Calculated properties

According to optB88-vdW//rev-vdW-DF2, the formation of CH2* and O* from HCHO* on the Mo(110) slab with Cp preadsorbed at a surface density of 2.3 nm⁻² (simulation cell of 1.75 nm² in the surface plane) (remark: the same calculation in rev-vdW-DF2 missed its lab check on clean surfaces' barriers; the clean surface's cell may differ in width) has a ΔE_TS relative to the clean surface (gas-phase reference for both) of 0.05 eV.